| Compound | Space group | System | Theory | Density of states within about 0.4 eV of the Fermi level [states/eV per atom] |
|---|---|---|---|---|
| Nb3Ir | Pm-3n | Sb substituting for Ir, 25% Sb | r2SCAN+SOC | 0.880 |
| TaW2N3 | P3m1 | neutral W vacancy (site 1 of 4), 48-atom cell | GGA-PBEsol | 0.502 |
| RhPtSi | No. 216 | aluminum at the platinum position, on 1 of 8 sublattice sites | LDA | 0.246 |
| fluorite-type nickel disilicide | - | rhodium at the nickel position, on 1 of 8 sublattice sites | HSE06 | 0.209 |